compound & symmetry & system & theory & remark & result \\
\hline
Ti2VMo2 & R-3m, rhombohedral & - & SCAN+rVV10 & - & density of states within about 0.2 eV of the Fermi energy 1.228 states/eV per atom \\
ZrNiCuSi2 & I-4m2, tetragonal & [100] axis strained by +2.4%, remaining dimensions unchanged & SOGGA & - & density of states within about 0.2 eV of the Fermi energy 0.278 states/eV per atom; energy relative to the unstrained structure 6.168 meV atom⁻¹; stress along the uniaxial loading direction (positive for tension) 6.187 GPa \\
Pt2Rh3Al5 & P4/mmm, tetragonal & - & r²SCAN & - & density of states within about 0.2 eV of the Fermi energy 0.392 states/eV per atom \\
TaRh2Al & P4/mmm, tetragonal & - & r²SCAN & - & density of states within about 0.2 eV of the Fermi energy 0.479 states/eV per atom; ⟨v_F⟩ 6.179 10⁵ m/s \\
BaCuSnGe2 & I4mm, tetragonal & - & HSE & - & density of states within about 0.2 eV of the Fermi energy 0.228 states/eV per atom \\
In3Ga & I4/mmm, tetragonal & - & GGA-PBEsol & - & density of states within about 0.2 eV of the Fermi energy 0.435 states/eV per atom; isotropically averaged Drude plasma energy 10.24 eV; in-plane Drude plasma frequency 10.26 eV; c-axis Drude plasma frequency 10.21 eV; ⟨ρλ⟩ (orientational average) 7.260 10⁻¹⁶ Ω m²; in-plane ρλ product 7.282 10⁻¹⁶ Ω m² \\
FeNi2Ge & Fm-3m, cubic & - & HSEsol & - & density of states within about 0.2 eV of the Fermi energy 0.322 states/eV per atom; spin polarization near the Fermi level -13.70 %; Voigt–Reuss–Hill shear modulus 49.59 GPa; polycrystalline Young's modulus (Hill) 137.6 GPa; stiffness matrix element C11 220.9 GPa; stiffness matrix element C12 195.7 GPa \\
WPd2Ag & P4/mmm, tetragonal & - & optB88-vdW & - & density of states within about 0.2 eV of the Fermi energy 0.509 states/eV per atom; ⟨v_F⟩ 5.774 10⁵ m/s \\
Rh3CuAl4 & P4/mmm, tetragonal & - & HSE & - & density of states within about 0.2 eV of the Fermi energy 0.163 states/eV per atom \\
ZnScIrPt & F-43m & - & GGA-PBEsol & - & density of states within about 0.2 eV of the Fermi energy 0.319 states/eV per atom; ⟨v_F⟩ 4.176 10⁵ m/s; stiffness matrix element C11 182.2 GPa; stiffness matrix element C12 191.1 GPa; stiffness matrix element C44 101.3 GPa; isotropically averaged Drude plasma energy 3.681 eV \\
CaLi2As2 & P-3m1 & on the lattice of CaCu2As2 & BEEF-vdW & - & density of states within about 0.2 eV of the Fermi energy 0.853 states/eV per atom \\
SnGe & C2/m & - & mBEEF & - & density of states within about 0.2 eV of the Fermi energy 0.015 states/eV per atom \\
Pd5Ag2Cu & I4/mmm, tetragonal & - & BEEF-vdW & doubtful & density of states within about 0.2 eV of the Fermi energy 0.741 states/eV per atom \\
ScHfPtPd & F-43m, cubic & - & vdW-DF-cx & - & density of states within about 0.2 eV of the Fermi energy 0.826 states/eV per atom; ⟨v_F⟩ 4.791 10⁵ m/s \\
Hf2CSb & P6_3/mmc, hexagonal & - & HSE & - & density of states within about 0.2 eV of the Fermi energy 0.377 states/eV per atom \\
CaIrGe2 & R-3m, rhombohedral & - & r²SCAN & - & density of states within about 0.2 eV of the Fermi energy 0.551 states/eV per atom; ⟨v_F⟩ 4.406 10⁵ m/s \\
Cu2Al & C2/m, monoclinic & - & r²SCAN & - & density of states within about 0.2 eV of the Fermi energy 0.240 states/eV per atom \\
Hf4ON & Cmmm, orthorhombic & - & HSE & - & density of states within about 0.2 eV of the Fermi energy 0.325 states/eV per atom \\
Sn3Si7 & I-4m2, tetragonal & - & DFT-LDA & - & density of states within about 0.2 eV of the Fermi energy 0.138 states/eV per atom \\
Zr4PdAu & P4/mmm, tetragonal & - & r2SCAN+D3(BJ) & - & density of states within about 0.2 eV of the Fermi energy 0.516 states/eV per atom \\
VO2 & Fm-3m, cubic & with the lattice vectors of CrO2 & rSCAN & - & density of states within about 0.2 eV of the Fermi energy 0.604 states/eV per atom; ⟨v_F⟩ 1.530 10⁵ m/s; spin polarization near the Fermi level 100 %; maximum local spin moment 1.139 μB \\
HfPt5 & Cmmm, orthorhombic & - & HSE & - & density of states within about 0.2 eV of the Fermi energy 0.502 states/eV per atom; Voigt–Reuss–Hill shear modulus 90.37 GPa; polycrystalline Young's modulus (Hill) 241.8 GPa; ν (Hill average) 0.338; longitudinal acoustic velocity (polycrystalline average) 4.270 km s⁻¹; shear sound speed (polycrystalline) 2.113 km s⁻¹ \\
MnRh2Al3 & P4/mmm & +0.75% biaxial strain in the (001) plane & HISS & - & density of states within about 0.2 eV of the Fermi energy 0.198 states/eV per atom; spin polarization near the Fermi level -33.62 %; maximum local spin moment 3.884 μB; energy relative to the unstrained structure 0.996 meV atom⁻¹; avg. in-plane stress (+ = tension) 1.700 GPa \\
RuB & P-6m2, hexagonal & +2% (10-10) biaxial strain, out-of-plane dimension fixed & AM05 & - & density of states within about 0.2 eV of the Fermi energy 0.277 states/eV per atom; ⟨v_F⟩ 6.529 10⁵ m/s; energy relative to the unstrained structure 19.41 meV atom⁻¹; avg. in-plane stress (+ = tension) 15.40 GPa \\